r2SCAN+U gives CdGa₄NiO₈ (R3m, No. 160) a minimum gallium–oxygen bond distance d_min of 1.92 Å, a minimum nickel–oxygen bond distance d_min of 2.01 Å and a minimum cadmium–oxygen bond distance d_min of 2.08 Å.
r²SCAN predicts that C₂GaTaTi₂ (P6₃/mmc, No. 194) has a minimum titanium–carbon bond distance d_min of 2.10 Å, a minimum tantalum–carbon bond distance d_min of 2.24 Å and a minimum titanium–gallium bond distance d_min of 2.80 Å.
r²SCAN predicts that CoRhRuV (Pmmm, No. 47) has a minimum cobalt–ruthenium bond distance d_min of 2.59 Å and a minimum vanadium–rhodium bond distance d_min of 2.59 Å.
r²SCAN predicts that Rh₃Y (P6₃/mmc, No. 194) has a Rh–Rh nearest-neighbor distance of 2.60 Å and a minimum yttrium–rhodium bond distance d_min of 2.99 Å.
r2SCAN+U+rVV10 gives Cl₉LiRb₃V₂ (C2/m, No. 12) a minimum vanadium–chlorine bond distance d_min of 2.38 Å, a minimum lithium–chlorine bond distance d_min of 2.52 Å and a minimum rubidium–chlorine bond distance d_min of 3.45 Å.
r²SCAN predicts that Al₁₄Cu₃Se₂₄ (Cm, No. 8) has a minimum copper–selenium bond distance d_min of 2.32 Å and a minimum aluminum–selenium bond distance d_min of 2.36 Å.
r²SCAN predicts that Au₅Cu₄Ni (P4/mmm, No. 123) has a minimum nickel–gold bond distance d_min of 2.64 Å and a minimum copper–gold bond distance d_min of 2.68 Å.
r²SCAN gives BiHfO₆Sr₂ (P2₁/c, No. 14) a minimum hafnium–oxygen bond distance d_min of 2.08 Å, a minimum bismuth–oxygen bond distance d_min of 2.23 Å and a minimum strontium–oxygen bond distance d_min of 2.50 Å.
r²SCAN gives Ag₄Sc₃Sn₄ (Immm, No. 71) a minimum silver–tin bond distance d_min of 2.68 Å, a minimum scandium–tin bond distance d_min of 3.12 Å and a minimum scandium–silver bond distance d_min of 3.19 Å.
r²SCAN gives Ni₃Pd₃Ti₂ (Pmmm, No. 47) a minimum titanium–nickel bond distance d_min of 2.60 Å, a minimum nickel–palladium bond distance d_min of 2.61 Å and a Pd–Pd nearest-neighbor distance of 2.66 Å.
r²SCAN gives ordered Ba₀.₅Ca₀.₅Au (Amm2, No. 38) an Au–Au nearest-neighbor distance of 2.97 Å, a minimum calcium–gold bond distance d_min of 3.19 Å and a minimum barium–gold bond distance d_min of 3.24 Å.
r2SCAN+rVV10 predicts that I₆LiU (C2, No. 5) has a minimum lithium–iodine bond distance d_min of 2.85 Å and a minimum uranium–iodine bond distance d_min of 2.90 Å.
r²SCAN predicts that CuRh₅W₄ (Pmmm, No. 47) has a Rh–Rh nearest-neighbor distance of 2.65 Å, a minimum tungsten–copper bond distance d_min of 2.65 Å and a minimum tungsten–rhodium bond distance d_min of 2.70 Å.
r²SCAN gives Al₂OTi₆ (P3̄m1, No. 164) a minimum titanium–oxygen bond distance d_min of 2.09 Å and a minimum titanium–aluminum bond distance d_min of 2.82 Å.
r²SCAN predicts that TeTi (P6₃/mmc, No. 194) has a minimum titanium–tellurium bond distance d_min of 2.85 Å.
r²SCAN predicts that AsHNiSr (P4/nmm, No. 129) has a minimum nickel–arsenic bond distance d_min of 2.34 Å and a minimum strontium–hydrogen bond distance d_min of 2.46 Å.
r2SCAN+rVV10 predicts that Br₄CuKLi (P1̄, No. 2) has a minimum copper–bromine bond distance d_min of 2.38 Å, a minimum lithium–bromine bond distance d_min of 2.55 Å and a minimum potassium–bromine bond distance d_min of 3.29 Å.
r²SCAN gives H₆NaSrY (P3, No. 143) a minimum yttrium–hydrogen bond distance d_min of 2.21 Å, a minimum sodium–hydrogen bond distance d_min of 2.34 Å and a minimum strontium–hydrogen bond distance d_min of 2.47 Å.
r²SCAN gives CoLaMgY₂ (P4/mmm, No. 123) a minimum lanthanum–cobalt bond distance d_min of 2.58 Å, a minimum yttrium–cobalt bond distance d_min of 2.67 Å and a minimum yttrium–magnesium bond distance d_min of 3.72 Å.
r2SCAN+rVV10 gives CsHg₂KSb₂ (P3̄m1, No. 164) a minimum mercury–antimony bond distance d_min of 2.80 Å, a minimum potassium–mercury bond distance d_min of 3.66 Å and a minimum cesium–antimony bond distance d_min of 3.99 Å.
r²SCAN gives monoclinic BLiO₂ a minimum boron–oxygen bond distance d_min of 1.32 Å and a minimum lithium–oxygen bond distance d_min of 1.93 Å.
r²SCAN predicts that Ag₃Hf₃S₈ (R3̄m, No. 166) has a minimum silver–sulfur bond distance d_min of 2.49 Å and a minimum hafnium–sulfur bond distance d_min of 2.53 Å.
r2SCAN+U predicts that Ba3YMo2O9 (Cm) has a minimum molybdenum–oxygen bond distance d_min of 1.91 Å, a minimum yttrium–oxygen bond distance d_min of 2.16 Å and a minimum barium–oxygen bond distance d_min of 2.86 Å.
r²SCAN gives Al₂ScZr₂ (P4/mbm, No. 127) an Al–Al nearest-neighbor distance of 2.64 Å, a minimum zirconium–aluminum bond distance d_min of 2.82 Å and a minimum scandium–aluminum bond distance d_min of 3.06 Å.
r²SCAN predicts that RhY₂ (Pnma, No. 62) has a minimum yttrium–rhodium bond distance d_min of 2.73 Å.
r2SCAN+rVV10 gives Ba₂PaPrS₆ (P2₁/c, No. 14) a minimum protactinium–sulfur bond distance d_min of 2.62 Å, a minimum praseodymium–sulfur bond distance d_min of 2.81 Å and a minimum barium–sulfur bond distance d_min of 3.14 Å.
r²SCAN gives CsF₆TiTl (P312, No. 149) a minimum titanium–fluorine bond distance d_min of 1.88 Å, a minimum thallium–fluorine bond distance d_min of 2.73 Å and a minimum cesium–fluorine bond distance d_min of 3.04 Å.
r²SCAN predicts that AlMg₃Sn₂ (Cmmm, No. 65) has a minimum magnesium–tin bond distance d_min of 3.04 Å and a minimum aluminum–tin bond distance d_min of 3.09 Å.
r²SCAN gives AuNi₁₄Rh (Amm2, No. 38) a Ni–Ni nearest-neighbor distance of 2.43 Å, a minimum nickel–gold bond distance d_min of 2.51 Å and a minimum nickel–rhodium bond distance d_min of 2.51 Å.
r²SCAN predicts that AuPd₁₄Y (P4/mmm, No. 123) has a Pd–Pd nearest-neighbor distance of 2.77 Å, a minimum palladium–gold bond distance d_min of 2.79 Å and a minimum yttrium–palladium bond distance d_min of 2.79 Å.
r²SCAN predicts that La7Sn3C2 (Cmmm) has a minimum lanthanum–carbon bond distance d_min of 2.49 Å and a minimum lanthanum–tin bond distance d_min of 3.37 Å.
r2SCAN+rVV10 gives AuCa₂Sb (Amm2, No. 38) a minimum gold–antimony bond distance d_min of 2.97 Å and a minimum calcium–gold bond distance d_min of 3.06 Å.